| compound | case | functional | remark | result |
|---|---|---|---|---|
| third intermediate in the aqueous cleavage of the Si-N bond of Si(NH2)3-NHSi(OH)3 (a cluster model of silicon nitride) by H3PO4 | 3 further explicit waters, etchant at 1 mol/L, associative path; at this point: adduct | B3LYP-D4/C-PCM | - | Si-N distance (bond to the leaving group) 1.975 Å; Si-O distance (new bond) 1.684 Å; angle between the new bond and the bond to the leaving group 90 degrees |
| bare Cu(111) | O atom (bonded to H and S) of intact adsorbed MeSO3H, coverage 1.14 per nm² | r2SCAN+rVV10 | - | bond length O-H 0.99 Å; bond length O-S 1.58 Å; height above the adsorbate-free surface's top heavy atom 3.1 Å |
| gas-phase reaction ZrCp2(OEt)2 → ZrCp2(OEt) + OEt | - | ωB97M-V//PBE0-D3(BJ) | not checked against measurements | bond dissociation enthalpy at 298 K 391.9 kJ/mol; Gibbs energy of reaction at 298 K and 1 bar 328 kJ/mol; Gibbs energy of reaction at 500 K and 1 bar 283 kJ/mol; Gibbs energy of reaction at 700 K and 1 bar 239 kJ/mol |
| gaseous Nb(SH)3 | name: tris(sulfanyl)niobium | r2SCAN-D4//ωB97X-D3(BJ) | not checked against measurements; the neutral has a lower form | vertical ionization energy 7.70 eV; adiabatic ionization energy 7.27 eV; vertical electron affinity 1.22 eV; adiabatic electron affinity (the anion is rearranged) 3.10 eV |
| monoclinic ZrO2 of space group P21/c doped with Y (6.25% of cation sites) and Si (3.12% of cation sites), compensated by vacancies on 1.56% of O sites | σ = 0, single SQS configuration, Zr29Y2SiO63 | r2SCAN | not checked against measurements | energy relative to the polar Pca21 phase -38.0 meV per formula unit |
| Mo(110)-(2×1) with 0.5 ML of O in threefold hollow sites | F atom (bonded to Si; F-Si 1.61 Å) of intact adsorbed SiF4, adsorbed at a surface density of 0.89 × 10¹⁴ per cm² | PBEsol ΔSCF on r2SCAN+rVV10 geometries | its lab check passed, but had no case like this; partly dissociated, with a bond stretched by over 18%; at best metastable, as a reacted form is lower | core-level F 1s binding energy (from the Fermi level, calibrated to one measured line) 685.43 eV |
| SiF2* → SiF* + F* step on the Si-terminated PtSi(011) slab (axes b < a < c) | - | r2SCAN+rVV10//rev-vdW-DF2 | not checked against measurements | reaction energy (each species adsorbed separately) -0.37 eV |
| complex of added H and an N dangling bond (two Si nearest neighbors) in the vicinity of the Si3N4/Si(001) interface | in the amorphous Si3N4, 0.6 Å away from interface 2 | HSE06 | one site in one model; shallow levels aren't counted; a lower structure may be missing | stable charge across the gap of Si 0.00 e |
| Mg adatom on free-standing monolayer h-BN | - | rev-vdW-DF2 | - | most stable charge with Fermi level in mid gap 0.00 e |
| Si(110)/SiO2/HfO2 stack | O atom (bonded to 2 Si at 1.62 to 1.65 Å with an angle of 138°; 3.3 Å from the defect's centre; 0.7 Å into the amorphous SiO2 from the Si/SiO2 interface at the channel's upper face) at a Si dangling bond (backed by three Si, a centre of the Pb family) (charge +1; 1.1 Å into the Si from the Si/SiO2 interface at the channel's upper face) in a stack | PBEsol ΔSCF on HSE06 geometries | atoms' shifts narrowly missed their lab check; one small model of the interface | core-level O 1s binding-energy shift (relative to the mean line inside the amorphous SiO2 on the channel's upper face without the defect) -0.17 eV; initial-state part of the O 1s shift (relative to the mean line inside the amorphous SiO2 on the channel's upper face without the defect) 0.51 eV; final-state (screening) part of the O 1s shift (relative to the mean line inside the amorphous SiO2 on the channel's upper face without the defect) -0.68 eV |
| the gas-phase dissociative electron attachment e⁻ + ReF2 → ReF + F⁻ | - | r2SCAN-D4//ωB97X-D3(BJ) | not checked against measurements; a ground state's spin is unsure | thermochemical threshold energy at 0 K 2.39 eV |
| amorphous Si3N4, surface groups: 4.3 NH2/nm² + 4.3 NH/nm² | HfCl4 adsorbed on a full inhibitor layer of butylamine (bound by BuNH2 → C4H11N*; 1.7 per nm²), supercell area 1.16 nm², p_gas = 10 Pa | transition-state theory on HSE06-D3(BJ)//r2SCAN+rVV10 | not checked against measurements; one patch of a glass that a learned potential made; the slab has a lower form; with estimated vibrations | log10 of the equilibrium fractional coverage by the intact molecule, ignoring reactions (250 °C) 0.0 |
| CH2C(C)CO* dissociation into CH2CC* and CO* on Ru(10-15) | - | rev-vdW-DF2 | not checked against measurements | reaction energy (each species adsorbed separately) -0.95 eV |
| AsGa | O_{As}-B_{Ga}, charge -1, atom: Ga with 1 O at 1.97 Å and 3 As at 2.42 to 2.55 Å, 2.0 Å from the defect | r2SCAN ΔSCF | such values missed their lab check, which had only other elements; one k-point can split like atoms by about 0.3 eV | initial-state part of the Ga 2p shift (relative to the perfect crystal) 0.03 eV; final-state (screening) part of the Ga 2p shift (relative to the perfect crystal) 0.21 eV |
| CH2CHCCH/MoSi2(10-11) (hexagonal phase, Si termination) | - | detailed balance with unit sticking on rev-vdW-DF2 | this method missed its lab check on binding energies | log10 of the desorption rate constant in s⁻¹ (200 °C) -17.4; log10 of the desorption rate constant in s⁻¹ (300 °C) -10.8; log10 of the desorption rate constant in s⁻¹ (400 °C) -6.3 |
| amorphous In-Ga-Zn oxide (In:Ga:Zn = 1:4:1) | O atom (bonded to 1 In and 2 Ga; 3.53 Å from the defect) at an O vacancy (charge +2; the missing O was bonded to 1 In and 2 Ga; nearest metals Ga at 1.7 Å, Ga at 2.1 Å, In at 2.8 Å, Zn at 3.0 Å and Ga at 3.4 Å) | r2SCAN | not checked against measurements; a learned potential made the glass; without the cell's charged background, about 0.2 eV higher per unit of positive charge; with the core hole its sign may differ | initial-state O 1s binding-energy shift (relative to its element's mean in the defect-free film) -0.26 eV; initial-state O 1s binding-energy shift (relative to the same atom without the defect) 0.28 eV |